Simulation summary

EAM (force field) gives MoSi2-type Au2Al (I4/mmm, tetragonal) ((001) biaxial strain, ε = -1%) an E_strain of 0.569 meV atom⁻¹ and an average in-plane stress (tensile positive) of -0.454 GPa.
rVV10 gives NiO2 (P63mc) (-1.5% biaxial strain in the (0001) plane) (remark: doubtful: it relaxed to a cell whose proportions differ from the given one's by over 8%) an E_strain of 5.790 meV atom⁻¹ and an average in-plane stress (tensile positive) of -6.259 GPa.
WC predicts that RbAg2RhF6 (R-3, rhombohedral) ((11-20) biaxial strain, ε = -0.8%) has an E_strain of 0.259 meV atom⁻¹ and an average in-plane stress (tensile positive) of -0.313 GPa.
LDA gives Pb4SnS3Se2 (Imm2) (-1% biaxial strain in the (100) plane) an E_strain of 1.971 meV atom⁻¹ and an average in-plane stress (tensile positive) of -1.211 GPa.
MACE-MPA-0 (machine-learned potential) gives In2Ti2O7 (C2/m, monoclinic) ((001) biaxial strain, ε = -3%) an E_strain of 16.53 meV atom⁻¹ and an average in-plane stress (tensile positive) of -6.349 GPa.
MACE-MPA-0 (machine-learned potential) predicts that ordered Ga0.5Al0.5As0.5Sb0.5 (Pmm2, orthorhombic) ((001) biaxial strain, ε = -0.8%) has an E_strain of 0.778 meV atom⁻¹ and an average in-plane stress (tensile positive) of -0.588 GPa.
LDA gives In2AlBAs4 (Amm2, orthorhombic) ((001) biaxial strain, ε = +1.5%) an E_strain of 3.051 meV atom⁻¹ and an average in-plane stress (tensile positive) of 1.473 GPa.
r2SCAN predicts that Mg2Cd5STe6 (R3m, rhombohedral) ((0001) biaxial strain, ε = -1.2%) has an E_strain of 2.172 meV atom⁻¹ and an average in-plane stress (tensile positive) of -0.884 GPa.
optB88-vdW predicts that LaYCu2S4 (P-3m1, trigonal) ((11-20) biaxial strain, ε = -0.75%) has an E_strain of 1.042 meV atom⁻¹ and an average in-plane stress (tensile positive) of -0.792 GPa.
SevenNet-0+D3(BJ) (machine-learned potential) gives B5P3Sb2 (R3m, rhombohedral) ((0001) biaxial strain, ε = +1%) an E_strain of 2.274 meV atom⁻¹ and an average in-plane stress (tensile positive) of 2.568 GPa.
PBEsol predicts that Al2B3N5 (I-4m2, tetragonal) ((100) biaxial strain, ε = +2%) has an E_strain of 13.22 meV atom⁻¹ and an average in-plane stress (tensile positive) of 13.85 GPa.
PET-OMat-S (machine-learned potential) predicts that CaCoMnGe2 (I-4m2, tetragonal) ((001) biaxial strain, ε = +0.5%) has an E_strain of 0.312 meV atom⁻¹ and an average in-plane stress (tensile positive) of 0.588 GPa.
PET-OMat-S (machine-learned potential) gives BaLaS2F (P4/nmm, tetragonal) ((100) biaxial strain, ε = -1%) an E_strain of 1.395 meV atom⁻¹ and an average in-plane stress (tensile positive) of -0.867 GPa.
r2SCAN+D3(BJ) predicts that HgSe (mercury(II) selenide) (Pnma, orthorhombic) (-2.25% (100) biaxial strain, out-of-plane dimension fixed) (remark: doubtful) has an E_strain of 7.038 meV atom⁻¹.
r2SCAN predicts that RbK2LaCl6 (R3, rhombohedral) (uniaxial [0001] strain of +4.5%, laterally clamped) has an E_strain of 3.636 meV atom⁻¹ and an applied uniaxial stress (σ > 0 for tension) of 0.711 GPa.
SevenNet-0 (machine-learned potential) predicts that ordered Sc0.5In0.5WN3 (Pm, monoclinic) ((100) biaxial strain, ε = -2%) has an E_strain of 4.636 meV atom⁻¹ and an average in-plane stress (tensile positive) of -2.594 GPa.
PBEsol gives wurtzite indium monoantimonide (uniaxially strained by +1.5% along [0001]) an E_strain of 1.797 meV atom⁻¹ and an applied uniaxial stress (σ > 0 for tension) of 1.109 GPa.
r2SCAN+D3(BJ) gives GeSiC2 (P-6m2) (-0.5% uniaxial strain along [11-20]) an E_strain of 0.546 meV atom⁻¹ and an applied uniaxial stress (σ > 0 for tension) of -2.262 GPa.
Stillinger-Weber (force field) predicts that ordered Hg0.4Zn0.6S (R3m, rhombohedral) (uniaxially strained by +1% along [11-20]) has an E_strain of 0.586 meV atom⁻¹ and an applied uniaxial stress (σ > 0 for tension) of 0.880 GPa.
PET-OMat-S (machine-learned potential) predicts that A15 Nb3Rh (uniaxial [110] strain of +1%, laterally clamped) has an E_strain of 1.722 meV atom⁻¹ and an applied uniaxial stress (σ > 0 for tension) of 3.154 GPa.
PBEsol gives RbAg2AuS2 (C2/m) (+1.6% biaxial strain in the (010) plane, other dimensions held) an E_strain of 1.251 meV atom⁻¹ and an average in-plane stress (tensile positive) of 0.439 GPa.
PET-OMat-S+D3(BJ) (machine-learned potential) gives ZrS3 (zirconium trisulphide) (P2_1/m, monoclinic) (uniaxial [100] strain of +2%, laterally clamped) an E_strain of 2.728 meV atom⁻¹ and an applied uniaxial stress (σ > 0 for tension) of 2.089 GPa.
MACE-MPA-0 (machine-learned potential) gives ZnIn2SnO6 (R3, rhombohedral) (uniaxially strained by +1.2% along [0001]) an E_strain of 0.841 meV atom⁻¹ and an applied uniaxial stress (σ > 0 for tension) of 1.792 GPa.
PBEsol gives InGa3P3Sb (P3m1) (-0.8% biaxial strain in the (11-20) plane) an E_strain of 1.191 meV atom⁻¹ and an average in-plane stress (tensile positive) of -1.042 GPa.